Calculated properties

## clean C54 TiSi₂(001) versus amorphous SiO₂ with 4.1 OH groups per nm², initial uptake of tricarbonyl(1,3-cyclohexadiene)ruthenium with no inhibitor, precursor pressure of 10 Pa
transition-state theory on rev-vdW-DF2//r2SCAN+rVV10 (no better than guessing on published processes) results
remark: this method missed its lab check on sticking probabilities; first steps on ideal surfaces, not a film's selectivity; one patch of a glass that a learned potential made; the limits are for a further step that takes 1 s or no time; the slab has a lower form; this approach missed its lab check on selectivity; uptake on SiO2 may be too low; uptake on TiSi2(001) may be too high
lower limit of log10 of the uptake rate on TiSi2(001) over that on SiO2 (150 °C): 5.1
lower limit of log10 of the uptake rate on TiSi2(001) over that on SiO2 (250 °C): 5.2
lower limit of log10 of the uptake rate on TiSi2(001) over that on SiO2 (350 °C): 5.3
upper limit of log10 of the uptake rate on TiSi2(001) over that on SiO2 (150 °C): 14.5
upper limit of log10 of the uptake rate on TiSi2(001) over that on SiO2 (250 °C): 14.6
upper limit of log10 of the uptake rate on TiSi2(001) over that on SiO2 (350 °C): 12.9